DFT results

Q: What does HSE06-D3(BJ)//r²SCAN+rVV10 give for the ligand transfer O* + SOBr2 → O-SOBr* + Br*, which hands Br to a top Mo atom (originally bonded to 6 O) on clean α-MoO₃(010) surface (simulation cell with a 1.29 nm² cross-section parallel to the surface) (remark: not checked against measurements; the ligand ends on another atom; the slab may be too thin)?
A: The minimum ΔE_rxn over the sites sampled (separated reactants → product) is 0.61 eV.

Task: estimate the DD-PBE0 on HSE06 geometries result for B on C's site next to interstitial C in C (Fd-3m) (charge 0, spin 1/2, about Cs symmetry, nucleus: C with 4 C at 1.35 to 1.54 Å, 1.35 Å from the atom with the most spin).
Answer: A_iso(¹³C) -22.7 MHz, b(¹³C) (where A∥ = a + 2b) 2.04 MHz and integrated spin magnetization in the atom's Voronoi volume 0.002 electrons

Task: estimate the PBEsol result for the band of the Hf-O stretch of O bonded to Hf and Si (mixed with the Hf-O stretch of OH bonded to Hf; one mode per cell) at the reacting site after the step Hf-O-H* + SiH(NMe2)3 → Hf-O-SiH(NMe2)2* + HNMe2 (earlier: HfCl4 binds at O-H and loses Cl as HCl, then H2O replaces the grafted group's Cl with OH, releasing HCl (three times)) on (101)-oriented alpha-cristobalite SiO₂ with 4.9 Q3 Si-OH surface sites per nm² (cell covering 1.6 square nanometres) (remark: such values missed their lab check in r2SCAN+rVV10; the product may have lower forms; less sure, as it couples to atoms that were held).
Answer: harmonic normal-mode frequency 545 cm^-1

Task: estimate the optB88-vdW//rev-vdW-DF2 result for the reaction Si2H6* → 2 SiH3* on Ni-terminated δ-Ni2Si(100) (axes b < a < c) precovered with 5.7 Cl per nm² (1.05 nm² of surface per periodic cell) (remark: the same calculation in rev-vdW-DF2 missed its lab check on clean surfaces' barriers; a lower path, on which other bonds change too, may exist).
Answer: activation barrier for the back reaction starting from separately adsorbed products 2.28 eV and TS energy vs. gas-phase reactant -0.28 eV

Task: estimate the PBEsol result for (Ca, Ti)-codoped w-AlN with Ca on 16.7% and Ti on 16.7% of cation sites (Al₃₂Ca₈Ti₈N₄₈ SQS (one configuration), (0001) film strained biaxially by -2%, homogeneous +P to -P or reverse switching through the layered hexagonal structure) (remark: not checked against measurements).
Answer: polarization reversal barrier 430.3 meV per formula unit, energy of the polarization-reversed state with respect to the starting state, for a fixed dopant arrangement -5.2 meV per formula unit and half of the polarisation reversal 2P_s along the c-axis 128.4 μC/cm²

Q: What does r2SCAN give for Ag on Ga's site in CuAu-I ordered InGaAs2 (P-4m2) (In and Ga in alternate (001) planes (the real alloy is mostly random), charge 0, atom: Ga with 4 As at 2.42 to 2.49 Å, 4.3 Å from the defect) (remark: the ground state's spin is unsure)?
A: The ground-state Bader charge of Ga is 0.67 e and the Δq_Bader(Ga) relative to the pristine bulk is -0.01 e.

Task: estimate the r²SCAN ΔSCF result for an O atom (bonded to 1 Si at 1.58 Å and 1 La at 2.25 Å with an angle of 110°; bonded to the added La; 3.5 Å into the amorphous SiO2 from the electrode's outer plane) at La on Si's site (2.8 Å into the amorphous SiO2 from the electrode's outer plane) in a stack of amorphous SiO₂ layer between (0001)-oriented ruthenium electrodes with an additional 1.1 oxygen atoms per square nanometre (remark: atoms' shifts narrowly missed their lab check; one small model of the interface; the shift's zero is unsure by a few tenths of an eV).
Answer: O 1s CLS vs. the mean BE 3–5.5 Å from the metal in defect-free a-SiO₂ -2.12 eV

Task: estimate the HSE06 ΔSCF on r²SCAN+rVV10 geometries result for a surface Al atom (bonded to 4 O, and to N of the adsorbate; 1.8 Å below the adsorbate-free surface's top heavy atom) beside intact adsorbed Zr(NMe2)4 on a-Al₂O₃ (7.2 OH/nm²) (at a coverage of 0.45/nm²) (remark: its lab check passed, but had no case like this; one small patch, and a learned potential made the glass; the surface is metastable, as it has a lower form; at best metastable, as a reacted form is lower).
Answer: Al 2p3/2 CLS relative to the substrate component 0.22 eV

Q: What does LAK on r²SCAN geometries give for an O atom (bonded to 2 In and 2 Zn; 2.29 Å from the defect) at an O vacancy with one H 3.6 Å away (charge -1; as H on metal; the missing O was bonded to 2 In and 2 Zn; the metals nearest to the vacant site are In at 1.8 Å, In at 2.1 Å, Zn at 2.3 Å, Zn at 2.4 Å and In at 3.5 Å) in non-crystalline In–Ga–Zn oxide with [In]:[Ga]:[Zn] = 1:1:4 (remark: such values missed their lab check; a learned potential made the glass; it may ionize in a larger cell; metals trap two of the electrons, and in HSE06 such forms are almost never as stable as charge +1)?
A: The ¹⁷O NMR quadrupolar coupling parameter C_Q is 1.66 MHz.

Task: estimate the r2SCAN result for a Ga atom (neighbours O at 1.83, 1.88 and 1.91 Å; H at 1.52 Å; nearest metal Ga at 3.09 Å; 1.52 Å from the defect) at interstitial H (charge -1; as H on metal; nearest metals Ga at 1.5 Å, Ga at 2.8 Å, Ga at 3.0 Å, Ga at 3.3 Å and In at 3.4 Å) in amorphous InGaO_x (In/Ga = 1/2) (remark: not checked against measurements; a learned potential made the glass; usually not the lowest form at this charge; without the cell's charged background, about 0.2 eV higher per unit of positive charge; with the core hole its sign may differ).
Answer: Ga 1s binding energy shift without final-state effects, relative to the Ga average in the defect-free film -0.31 eV and ΔEB(Ga 1s, initial state) with respect to the same site in the defect-free cell -0.47 eV

Task: estimate the r²SCAN on r²SCAN+rVV10 geometries result for the reaction Si-O + H2S → Si-SH + H-O of one molecule with one Si-O bond in Si₂N₂O glass (mean of representative bonds, n = 3) (remark: barely checked against measurements; a learned potential made the glass; probably about 0.2 eV too low, to judge by coupled cluster on molecules; at some sites the attacked bond doesn't fully break; at some sites a higher saddle may lie on the way).
Answer: TS energy (relative to the isolated molecule and bare glass) 4.02 eV

Q: What does HISS + one-dimensional multiphonon theory with HSE06 coupling give for P on N's site next to interstitial H in wurtzite GaN (P63mc) (net spin 1 μB at charge 0 and 0 μB at charge -1, in a metastable form at charge 0) (remark: one charge is never the lowest (negative U); such values missed their lab check badly, and real capture can be far faster)?
A: The direct NMP electron capture cross section, 300 K, charge state 0 is 1.4e-15 cm².

Q: What does HISS give for interstitial H near the interface of Si3N4 on the polar faces of GaN (2.7 Å into the amorphous Si3N4 from interface 1, the Ga face, (0001), of GaN against Si3N4, bonded to 1 N at charge +2, bonded to 1 Si at charge -1, Fermi level at the VBM of GaN, against H2 molecules) (remark: one site in one model; the H stays a proton, with its electrons on the stack's own atoms; not checked against measurements)?
A: The formation energy of the defect with charge q = 0 is 0.54 eV.

Q: What does DD-PBE0 give for interstitial O in amorphous InGaZnO4 (mean over sites) (remark: a learned potential made the glass; not checked against measurements; it may sooner change its charge at most sites; a lower hop is often missed)?
A: The lowest single-hop barrier (charge 0, the O-O bond passes to another pair of O) is 1.38 eV.

Q: What does PBEsol on r²SCAN geometries give for a rhenium-for-tungsten substitution in W₂C (P-31m) (remark: not checked against measurements)?
A: The dissolution energy of Re with elemental bulk Re and W as reference states is 0.53 eV.

Task: estimate the r2SCAN result for interstitial hydrogen in amorphous indium tungsten oxide (In:W = 5:1) (average for O sites with 3 In nearest neighbors) (remark: a learned potential made the glass; not checked against measurements).
Answer: ΔE relative to the O-site average, q = +1 -0.31 eV

Task: estimate the r2SCAN result for an O atom (of a hydroxyl; neighbours In at 2.16 Å (which has 5 O), In at 2.36 Å (6 O); H at 0.976 Å; 0.98 Å from the defect) at interstitial H (charge +1; as a hydroxyl; nearest metals In at 2.6 Å, In at 2.6 Å, In at 3.0 Å, In at 3.4 Å and In at 3.4 Å) in amorphous InGaO_x (In/Ga = 1/1) (remark: not checked against measurements; a learned potential made the glass; without the cell's charged background, about 0.2 eV higher per unit of positive charge; with the core hole its sign may differ).
Answer: O 1s binding energy shift without final-state effects, relative to the O average in the defect-free film 0.64 eV and ΔEB(O 1s, initial state) with respect to the same site in the defect-free cell 1.06 eV

Task: estimate the HSE06 on r²SCAN geometries result for a Zn atom (bonded to 4 O; 3.69 Å from the defect) at an O vacancy (charge 0; the missing O was bonded to 2 Ga and 1 Zn; nearest metals Ga at 1.2 Å, Ga at 1.7 Å, Zn at 2.7 Å, Ga at 3.1 Å and Zn at 3.3 Å) in amorphous Ga-Zn oxide (Ga:Zn = 1:1) (remark: such values missed their lab check; a learned potential made the glass).
Answer: C_Q (e²qQ/h) of ⁶⁷Zn 27.1 MHz

Q: What does r2SCAN give for Nb-doped Σ3 (112)[1-10] symmetric tilt grain boundary of fcc Rh (Rh substitutional site, 0.5 Å off the boundary plane, 1 solute/0.71 nm²) (remark: this method missed its lab check)?
A: The E_seg relative to a substitutional site in bulk Rh (negative if bound) is 0.15 eV.

Q: What does r2SCAN give for an H atom (of a hydroxyl; nearest O at 1.025 and 1.49 Å; its O has Ga at 1.99 Å (which has 4 O), In at 2.25 Å (5 O), In at 2.30 Å (6 O)) at interstitial H (charge -1; as a hydroxyl; nearest metals In at 2.6 Å, In at 2.7 Å, Ga at 2.7 Å, In at 2.8 Å and In at 3.0 Å) in non-crystalline In–Ga–Zn oxide with [In]:[Ga]:[Zn] = 2:1:2 (remark: such values missed their lab check, which had only other elements; a learned potential made the glass; it may ionize in a larger cell; metals trap two of the electrons, and in HSE06 such forms are almost never as stable as charge +1; includes a lasting rearrangement of the glass)?
A: The ²H quadrupole coupling constant C_Q is 0.141 MHz and the quadrupolar asymmetry parameter ηQ is 0.12.

Task: estimate the LAK on r²SCAN geometries result for a Zn atom (bonded to 4 O at 1.94 to 2.05 Å) in non-crystalline In–Ga–Zn oxide with [In]:[Ga]:[Zn] = 2:1:3 (quenched, defect-free, sample ID 6) (remark: such values missed their lab check; a learned potential made the glass).
Answer: C_Q (e²qQ/h) of ⁶⁷Zn 24.2 MHz

Task: estimate the RPBE ΔSCF on r²SCAN+rVV10 geometries result for an F atom (bonded to 3 Ta of the surface; one of 4 alike) of reacted hexafluorobutadiene (split into 4 × F (on Ta) and C4F2 (on Ta)) on bare Ta(110) (coverage 0.81 per nm²) (remark: not checked against measurements; other products may be lower).
Answer: core-level F 1s binding-energy shift (relative to F bonded to C in gaseous C4F6, a weighted mean over 6 such atoms, after adding the adsorbate-free surface's work function) -4.38 eV

Task: estimate the r²SCAN+rVV10 result for a single W adatom on the Mo_0.75Sb_0.25 top layer of Mo(110) (remark: a lower site may have been missed; the adatom is metastable, as it's lower once it enters or rearranges the surface; the adatom is partly embedded, or the surface buckles under it; the added element's arrangement is assumed).
Answer: ΔEex (exchange with a surface atom) -3.368 eV

Q: What does harmonic transition-state theory on rev-vdW-DF2 give for the reaction SiF2I2* → SiFI2* + F* on Si-terminated Mo5Si3(110) (remark: this method missed its lab check on barriers; the path may rise further; only an estimate, as no saddle converged)?
A: The 200 °C forward rate constant, log10(k/s⁻¹) is 11.5, the 300 °C forward rate constant, log10(k/s⁻¹) is 11.6, the 400 °C forward rate constant, log10(k/s⁻¹) is 11.7, the common logarithm of the rate constant of the back reaction in s⁻¹ per site, at 300 °C and unit coverages is 3.6 and the log10 of the fraction of gas-phase collisions with the surface that lead to reaction at 300 °C is -0.7.